With r2SCAN meta-GGA, we obtain for Ag1 Ca2 Cu3 P4 in P-4m2, #115 an intensity reflection coefficient at 450 nm of 36 %, an intensity reflection coefficient at 550 nm of 33 %, an intensity reflection coefficient at 633 nm of 36 % and an intensity reflection coefficient at 650 nm of 39 %.

With r2SCAN meta-GGA, we obtain for Au6 Ca1 La2 in P6/mmm, #191 an intensity reflection coefficient at 450 nm of 39 %, an intensity reflection coefficient at 550 nm of 50 %, an intensity reflection coefficient at 633 nm of 58 % and an intensity reflection coefficient at 650 nm of 59 %.

With r2SCAN meta-GGA, we obtain for Ga2Al in P4/mmm an intensity reflection coefficient at 450 nm of 74 %, an intensity reflection coefficient at 550 nm of 82 %, an intensity reflection coefficient at 633 nm of 86 % and an intensity reflection coefficient at 650 nm of 86 %.

With r2SCAN meta-GGA, we obtain for Cu3 Ga4 Sc2 in Cmce, #64 an intensity reflection coefficient at 450 nm of 46 %, an intensity reflection coefficient at 550 nm of 53 %, an intensity reflection coefficient at 633 nm of 62 % and an intensity reflection coefficient at 650 nm of 63 %.